r2SCAN+U shifted to the HSE06 gap run on rhombohedral KZn2UCl8 (R-3, No. 148) finished: static refractive index n(0) = 1.74, optical permittivity ε_opt = 3.04, refractive index at 589 nm = 1.78, birefringence in the long-wavelength limit = 0.016, birefringence Δn at 589 nm = 0.019, νd = 23
r2SCAN shifted to the HSE06 gap run on AgCuF3 (P-1) finished: static refractive index n(0) = 1.78, optical permittivity ε_opt = 3.18, refractive index at 589 nm = 1.85, birefringence in the long-wavelength limit = 0.048, birefringence Δn at 589 nm = 0.077, νd = 14
r2SCAN shifted to the HSE06 gap run on Ag8TiS6 (Pna21) finished: static refractive index n(0) = 2.86, optical permittivity ε_opt = 8.18, refractive index at 589 nm = 3.37, birefringence in the long-wavelength limit = 0.014, birefringence Δn at 589 nm = 0.123, photon energy at which the direct absorption coefficient reaches 1 μm⁻¹ = 1.76 eV
r2SCAN+rVV10 shifted to the HSE06 gap run on monoclinic C4H5O2N3 (P21, No. 4) finished: static refractive index n(0) = 1.77, optical permittivity ε_opt = 3.12, refractive index at 589 nm = 1.80, birefringence in the long-wavelength limit = 0.232, birefringence Δn at 589 nm = 0.250, νd = 30
r2SCAN shifted to the HSE06 gap + SOC run on trigonal Ra3PoSe2 (P-3m1, No. 164) finished: static refractive index n(0) = 2.32, optical permittivity ε_opt = 5.38, refractive index at 589 nm = 2.66, birefringence in the long-wavelength limit = 0.013, birefringence Δn at 589 nm = 0.023, photon energy at which the direct absorption coefficient reaches 1 μm⁻¹ = 2.00 eV
r2SCAN+rVV10 shifted to the HSE06 gap run on hexagonal ordered EuI0.5Br1.5 (P63mc, No. 186) finished: static refractive index n(0) = 1.83, optical permittivity ε_opt = 3.34, refractive index at 589 nm = 1.88, birefringence in the long-wavelength limit = 0.079, birefringence Δn at 589 nm = 0.104, νd = 18
r2SCAN+U shifted to the HSE06 gap run on orthorhombic Mn3Fe2O8 (Pmn21, No. 31) finished: static refractive index n(0) = 3.18, optical permittivity ε_opt = 10.1, refractive index at 589 nm = 2.13, birefringence in the long-wavelength limit = 0.890, birefringence Δn at 589 nm = 0.894, photon energy at which the direct absorption coefficient reaches 1 μm⁻¹ = 0.62 eV
r2SCAN+rVV10 shifted to the HSE06 gap run on triclinic C8H14N4S (P-1, No. 2) finished: static refractive index n(0) = 1.73, optical permittivity ε_opt = 2.98, refractive index at 589 nm = 1.76, birefringence in the long-wavelength limit = 0.228, birefringence Δn at 589 nm = 0.256, νd = 30